RPBE//rev-vdW-DF2 gives an adlayer of NO on Al-terminated NiAl(100) (1.0 nm² cell) (remark: not checked against measurements; at best metastable in rev-vdW-DF2; lies above a mixture of thinner and denser layers in rev-vdW-DF2) a coverage-averaged adsorption energy at 10.0/nm², per adsorbate, negative when stable of -2.39 eV.